Calculated properties

DFT (r2SCAN) predicts that Ga_{Si} (next to 4 Si and 4 Ti) in orthorhombic ZrTi3Si8 [Amm2] (1 in 24) has a density of states N(E) averaged over approximately EF ± 0.4 eV of 0.253 states/eV per atom.
DFT (r2SCAN) predicts that V_{Ta}^× (next to 3 Ge and 7 Si) in monoclinic Ta2W2Ge3Si5 [Pm] (24-atom cell) has a density of states N(E) averaged over approximately EF ± 0.4 eV of 0.299 states/eV per atom.
DFT (r2SCAN) predicts that La_{Y} in B2 MgY [Pm-3m] (1 in 16) has a density of states N(E) averaged over approximately EF ± 0.4 eV of 0.959 states/eV per atom.
r2SCAN+rVV10 predicts that Si_{As} (site 1 of 2) in trigonal Pd2As [P31m] (1 in 9) has a density of states N(E) averaged over approximately EF ± 0.4 eV of 0.462 states/eV per atom.
DFT-PBEsol gives Ge substituting for In in InGaPSb [P3m1] (1 in 9) a density of states N(E) averaged over approximately EF ± 0.4 eV of 0.205 states/eV per atom.
DFT (LDA) predicts that V_{Ge}^× (next to 5 Ge and 5 Ta) in monoclinic Ta3Ge5Si [C2] (27-atom cell) has a density of states N(E) averaged over approximately EF ± 0.4 eV of 0.348 states/eV per atom.
DFT-PBEsol gives Zn_{Ga} (10-fold site) in trigonal Au3In2Ga4 [P-3m1] (25% Zn) a density of states N(E) averaged over approximately EF ± 0.4 eV of 0.322 states/eV per atom.
DFT (r2SCAN) predicts that rhombohedral BeGePAs [R3m] has a density of states N(E) averaged over approximately EF ± 0.4 eV of 0.066 states/eV per atom.
DFT-PBE predicts that P_{Si} (site 1 of 4) in monoclinic CSi4 [C2/m] (4.17% P) has a density of states N(E) averaged over approximately EF ± 0.4 eV of 0.317 states/eV per atom.
LDA (VWN) predicts that Mg_{Li}^× in rhombohedral LiMg2Pt [R-3m] (under +2% of biaxial strain in the (111) plane, 32-atom cell) has a density of states N(E) averaged over approximately EF ± 0.4 eV of 0.358 states/eV per atom.
DFT-PBE gives V_{Al}^× in tetragonal Cu3Al [P4/mmm] (32-atom cell) a density of states N(E) averaged over approximately EF ± 0.4 eV of 0.321 states/eV per atom.
DFT (r2SCAN) gives Nb_{Mo} in monoclinic MoAg [P21/m] (1 in 16) a density of states N(E) averaged over approximately EF ± 0.4 eV of 0.521 states/eV per atom.
r2SCAN+rVV10 predicts that Cd_{Pb} (next to 13 Li and 1 Pb) in orthorhombic Li7Pb2 [Cmmm] (1 in 8) has a density of states N(E) averaged over approximately EF ± 0.4 eV of 0.192 states/eV per atom.
RPBE gives Mo_{Ta} in C15 TaCo2 [Fd-3m] (25% Mo) a density of states N(E) averaged over approximately EF ± 0.4 eV of 1.528 states/eV per atom, a DOS spin polarization near EF of -12.01 % and a maximum site-projected spin moment of 0.392 μB.
revPBE gives TaNb5W6 [Cm] a density of states N(E) averaged over approximately EF ± 0.4 eV of 0.686 states/eV per atom.
AM05 gives R8 Ge a density of states N(E) averaged over approximately EF ± 0.4 eV of 0.137 states/eV per atom.